Calculated properties

- monoclinic HfO2 (space group P2_1/c), Sr atom occupying a Hf lattice site, charge -1, spin 1/2, about C1 symmetry, nucleus: Hf with 7 O at 2.02 to 2.43 Å, 2.02 Å from the atom with the most spin: PBEsol on HSE06 geometries (remark: this charge is never the stable one; the isotropic part lacks core polarization) isotropic hyperfine coupling constant of ¹⁷⁷Hf -16.7 MHz, dipolar ¹⁷⁷Hf hyperfine coupling constant T (A∥ = a_iso + 2T) -0.70 MHz